Crystal	Symmetry	System	Functional	Result
NiRe$_{3}$	-	(0001)-oriented film, ~9 Å thick, outermost Ni replaced by Pd	GGA-PBE	nearest-neighbor distance averaged over all atoms 2.603 Å; z$_{max}$ − z$_{min}$ of the atomic positions 6.866 Å; substituent–host NN distance in the slab 2.713 Å
rhombohedral Mg$_{5}$Ge	R32	(10$\bar{1}$0)-oriented surface, 9.4 Å thick film	GGA-PBE	nearest-neighbor distance averaged over all atoms 2.843 Å; vertical distance between the film's topmost and bottommost nuclei 8.816 Å; minimum interatomic distance 2.682 Å